| Crystal | System | Functional | Remark | Result |
|---|---|---|---|---|
| F-bearing amorphous SiO<sub>2</sub>, rearranged | one impact of a neutral 5 eV O atom, projectile launched perpendicular to the surface, aimed to miss fluorine 1.4 Å deep by 0.56 Å and silicon 2.3 Å deep by 0.92 Å, 0 K substrate, depths taken from the highest host atom, negative above it | r²SCAN molecular dynamics | one trajectory, not a mean; a learned potential made the glass | depth of the projectile (at 72.8 fs) 1.50 Å; depth of the projectile (at 88.6 fs) 1.42 Å; depth of the projectile (at 114.9 fs) 1.22 Å; depth of the projectile (at 139.1 fs) 1.05 Å; depth of the projectile (at 220.1 fs) 1.10 Å; depth of the projectile (at 261.8 fs) 0.84 Å |
| Br-Si(100)(2×1) with one Si-Br bond on each dimer atom | one impact of a neutral 15 eV Ar atom, polar angle 0°, aim offset 0.1 Å from the middle of the largest open gap between the top atoms, incoming line 1.90 Å from Si (1.2 Å below top) and 0.15 Å from Si (2.5 Å below top), 0 K substrate, depths below the host's highest atom, negative above it | r²SCAN molecular dynamics | one trajectory, not a mean | depth of the projectile (at 781.5 fs) -5.55 Å |